Computed values

non-crystalline SiO2 carrying 4.1 OH per nm² of surface, surface Si atom (bonded to 3 O, and to C of the adsorbate; 3.5 Å below the adsorbate-free surface's top heavy atom) beside reacted AlMe2(OiPr) (split into C4H10AlO (on O) and CH3 (on Si)), coverage 0.69 per nm² | r²SCAN ΔSCF on r²SCAN+rVV10 geometries (remark: its lab check passed, but had no case like this; one small patch, and a learned potential made the glass; the surface is metastable, as it has a lower form; other products may be lower) | core-level Si 2p3/2 binding energy (from the vacuum level of the adsorbate-free surface, calibrated to one measured line) 108.19 eV | core-level Si 2p3/2 binding-energy shift (relative to the substrate's own line) -0.67 eV | initial-state part of the Si 2p3/2 shift (relative to the substrate's own line) -0.47 eV | final-state (screening) part of the Si 2p3/2 shift (relative to the substrate's own line) -0.20 eV
loss of H⁺ from [VOCl(OH)(H2O)3]⁺ to give [VO2Cl(H2O)3] in water | ωB97M-V/SMD//B3LYP-D4 with 12 explicit outer waters (remark: this method missed its lab check; the method's mean absolute error on like measurements is 1.6 log units) | pKa at 25 °C -1.6 | standard Gibbs energy of reaction at 25 °C -9.0 kJ/mol